r²SCAN+rVV10 predicts that the reaction N-Zr(NH2)(NMe2)2* + NH3 → N-Zr(NH2)2(NMe2)* + HNMe2 (co-reactant's ligand exchange; following N-H* + Zr(NMe2)4 → N-Zr(NMe2)3* + HNMe2 and then N-Zr(NMe2)3* + NH3 → N-Zr(NH2)(NMe2)2* + HNMe2; the grafted Zr is bonded to one NH and one NH2 of the surface) on β-Si3N4(0001) with 6.0 NH2 and 6.0 NH per nm² (1.50 nm² cell) (remark: includes a rearrangement of the surface) has a change in zero-point energy upon adsorption, before any reaction of 0.11 eV.

r²SCAN+rVV10 predicts that the reaction O-Ta(NtBu)(NMe2)2* + H2O → O-Ta(NtBu)(NMe2)(OH)* + HNMe2 (co-reactant's ligand exchange; following O-H* + Ta(NtBu)(NMe2)3 → O-Ta(NtBu)(NMe2)2* + HNMe2; the grafted Ta is bonded to one O of the surface) on (101) surface of α-cristobalite SiO₂ with 4.9 Q³ silanols per nm² (A_cell = 1.63 nm²) has a change in zero-point energy upon adsorption, before any reaction of 0.12 eV and a reaction zero-point energy change ΔZPE (infinitely separated reactants to infinitely separated products) of 0.09 eV.

r²SCAN+rVV10 predicts that the reaction NH3(g) + Cl* → NH2* + HCl(g) (exchange with a surface group; the molecule's H atom bonds to the surface group's Cl atom, and the rest of the molecule stays on the surface) at a surface Al atom on otherwise clean AlN(112̄0) (one N neighbour carrying H, 1.07 nm² slab cell) has a change in zero-point energy upon adsorption, before any reaction of 0.12 eV and a reaction zero-point energy change ΔZPE (infinitely separated reactants to infinitely separated products) of -0.08 eV.